When SrPtPoO6 (P312) is calculated with HSE06, the calculated electronic band gap is 2.56 eV.

When GaB2P3 (Imm2) is calculated with HISS, the calculated electronic band gap is 1.51 eV.

When the (110) HfCoNiIn surface (F-43m) (6.6 Å slab) is calculated with HSE06, the calculated electronic band gap is 0.00 eV.

We ran PBEsol on the (100) WCrB2 surface (I41md) (7.5 Å slab) and found that its calculated electronic band gap is 0.00 eV.

We ran PBEsol on the (100) TiTa surface (Cmmm) (4.6 Å slab) and found that its calculated electronic band gap is 0.00 eV.

We ran optB88-vdW on Mg2Pd3Zn4 (C2/m) and found that its calculated electronic band gap is 0.00 eV.

We ran HSE06 on the (110) Pd2In surface (C2/m) (11.1 Å slab) and found that its calculated electronic band gap is 0.00 eV.

When TiCoGeSi (Pmn21) is calculated with HSE06, the calculated electronic band gap is 0.00 eV.

We ran r2SCAN on the (001) In3BiSe surface (P21/m) (9.6 Å slab) and found that its calculated electronic band gap is 0.00 eV.

We ran PBEsol on the (110) WPt5Cu4 surface (P4/mmm) (7.8 Å slab) and found that its calculated electronic band gap is 0.00 eV.

When ZnGePAs (Cc) is calculated with LC-ωPBE, the calculated electronic band gap is 5.93 eV.

We ran HSE06 on the (110) Ti2Ga3 surface (P4/m) (13.2 Å slab) and found that its calculated electronic band gap is 0.00 eV.

When the (10-11) surface of RhPt4 (R-3m) (7.1 Å film) is calculated with r2SCAN+rVV10+SOC, the calculated electronic band gap is 0.00 eV.

When the (10-10) Mg5Zn surface (R32) (7.7 Å slab) is calculated with PBEsol, the calculated electronic band gap is 0.00 eV.

When the (110) CaSiN2 surface (I-42d) (3.7 Å slab) is calculated with LDA, the calculated electronic band gap is 2.35 eV. When bulk CaSiN2 (orthorhombic, Pbca) is measured, the optical gap is 4.16 eV (powder, diffuse reflection spectrum).

When HfTiSi (P-62m) is calculated with r2SCAN, the calculated electronic band gap is 0.00 eV.